{"compound": "lutetium nickelate perovskite", "space_group": "P2_1/c, no. 14", "system": "calculated at 300 K", "method": "r²SCAN+U", "force from third-order IFCs as % of that from second-order IFCs at classical thermal displacements": 16, "percentage share of four-phonon interactions in the scattering of heat-conducting phonons": 8, "coherences' conductivity κC as a percentage of total lattice thermal conductivity": 7}
{"compound": "Sr3CoScO6", "space_group": "R-3c", "system": "at 300 K", "method": "r²SCAN+U", "force from third-order IFCs as % of that from second-order IFCs at classical thermal displacements": 13, "percentage share of four-phonon interactions in the scattering of heat-conducting phonons": 4, "coherences' conductivity κC as a percentage of total lattice thermal conductivity": 6}